Calculated properties

Task: estimate the r²SCAN+rVV10 result for In3NSb2 [Immm] (remark: doubtful: it includes the strain energy of another functional's geometry).
Answer: formation energy 0.12 eV/atom

Q: What does MACE-MPA-0 (machine-learned potential) give for Mg5STe4 [R3m]?
A: The formation energy is -0.97 eV/atom.

Q: What does PET-OMAD-S (machine-learned potential) give for Y2CH2 [I-4m2]?
A: The formation energy is -0.18 eV/atom.

Q: What does DFT (PBEsol) give for a sheet of MoSeTe?
A: The formation energy is -0.37 eV/atom.

Q: What does DFT (LDA) give for Mg5S4Se [I4/mmm]?
A: The formation energy is -1.53 eV/atom.

Q: What does DFT (LDA) give for Sr2HfGeO6 [Fm-3m] (remark: doubtful: it includes the strain energy of another functional's geometry)?
A: The formation energy is -3.32 eV/atom.

Q: What does DFT (PBE) give for GeSc2Te4 [R-3m]?
A: The formation energy is -0.29 eV/atom.

Q: What does DFT (PBEsol) give for 24R-SiC [R3m]?
A: The formation energy is -0.25 eV/atom.
In the lab, SiC (phase not stated) shows a formation enthalpy of -65.3 kJ/mol, or -0.338 eV/atom (298 K, marked uncertain).

Task: estimate the SevenNet-l3i5+D3(BJ) (machine-learned potential) result for Pb2HfZrO6 [P4mm].
Answer: formation energy -2.55 eV/atom

Q: What does DFT (r2SCAN) give for AlGa2InO6 [R3] (remark: doubtful: it includes the strain energy of another functional's geometry)?
A: The formation energy is -2.27 eV/atom.

Q: What does PET-OMat-S (machine-learned potential) give for VNa3P2Cl2 [Fmm2]?
A: The formation energy is -0.79 eV/atom.

Q: What does vdW-DF-cx give for Ta2TiCN2 [P-3m1] (remark: doubtful: it includes the strain energy of another functional's geometry)?
A: The formation energy is -1.44 eV/atom.

Q: What does DFT (PBE) give for MoAlN2 [P-3m1]?
A: The formation energy is -0.68 eV/atom.

Task: estimate the DFT (r2SCAN) result for Ba2CuTeSe6 [I4/m].
Answer: formation energy -0.96 eV/atom

Q: What does DFT (PBE) give for Au5Sb [R32]?
A: The formation energy is 0.03 eV/atom.

Q: What does SevenNet-0+D3(BJ) (machine-learned potential) give for Ti2BaSrO6 [Amm2]?
A: The formation energy is -3.25 eV/atom.